formula	theory	remark	result
amorphous arsenic-tellurium-selenium (26 at.% As, 33 at.% Te and 41 at.% Se)	r²SCAN+rVV10	a learned potential made the glass; this method failed its lab check; its conductivities tend to be low	thermal conductivity at 600 K from Allen-Feldman theory 0.138 W m-1 K-1
amorphous germanium-arsenic-tellurium-selenium (41 at.% Ge, 20 at.% As, 31 at.% Te and 8 at.% Se)	r²SCAN+rVV10	a learned potential made the glass; this method failed its lab check; its conductivities tend to be low	diffuson thermal conductivity (Allen-Feldman) at 300 K 0.165 W m-1 K-1; thermal diffusivity α at 300 K 0.120 mm²/s
a-C:H (30 at.% H, 1.951 g/cc)	r²SCAN+rVV10	a learned potential made the glass	cv (harmonic, 500 K) 1.53 kJ/(kg K); cv (harmonic, 600 K) 1.75 kJ/(kg K)
amorphous silicon-arsenic-tellurium-selenium (9 at.% Si, 17 at.% As, 34.8 at.% Te and 39.2 at.% Se)	DFT-HSE06	a learned potential made the glass	calculated band gap excluding tail states 1.701 eV